Simulation summary

Crystal; Space group; Method; Remark; Effective mass of electrons [m_0]
Ba2AlBiO6; Fm-3m; HSE06; -; 0.19
RbLiSnCl6; P312; r²SCAN+D3(BJ); -; 1.08
GaAl2P2As; I-4m2; mBEEF; doubtful; 0.37
Fr3CsCuBr3; Amm2; r²SCAN; -; 0.59
Sn2Pb3GeTe6; P1; PBEsol; doubtful; 0.15
HfTi2Fe3Al6; Imm2; r²SCAN; doubtful; 3.65
KLaTi2O6; C2/m; mBEEF; doubtful; 1.93
CsCa4As3; P4/mmm; PBEsol; -; 0.35
KY2NbO6; R3; PBEsol; -; 3.65
KNaPH; P3m1; r²SCAN; -; 0.31
LiZrRhGe; F-43m; LMBJ; doubtful; 4.59
Sc2InY2N5; I4mm; MS1; -; 0.28
Hf3ZrCl8; R3m; rVV10; -; 0.65
Li2TlPBr6; R-3; r²SCAN; -; 0.66
CsNaCdO2; C2/m; HSE06; -; 0.32
AgCuAl2S4; I-42m; PBEsol; -; 0.21
Sn2TeS6; P-31m; r²SCAN+D3(BJ); -; 0.58
K3SbSe3; R3m; PBEsol; doubtful; 0.97
NaLi2TlI4; Cmmm; r²SCAN; doubtful: two programs disagree under PBEsol; 0.44
Tl2ZnF4; I4/mmm; PBEsol; -; 0.45
Rb5HBr3F; Cm; PBEsol; -; 0.74
Lu2GaAl2N5; I-4m2; revTPSS; -; 0.24
La2CrMoO8; C2; HSE06; doubtful; 2.20
In5Ga2As7; I-4m2; HSE06; -; 0.03
RbIBr2; P63/mmc; PBEsol; -; 0.81
Ca2PtO4; Cmmm; rMS-RPBEl; -; 1.62
Ga3In2P4Sb; Cm; r²SCAN+rVV10; doubtful; 0.09
Cu5AuAs2; I4/mmm; r²SCAN; -; 0.32
RbKAs2F8; C2; PBEsol; -; 1.80
K2SeS; P63mc; r²SCAN; -; 0.57
Cd2Be2SSe3; Amm2; r²SCAN; -; 0.19
NaLiCu2S2; Imm2; LDA; -; 0.12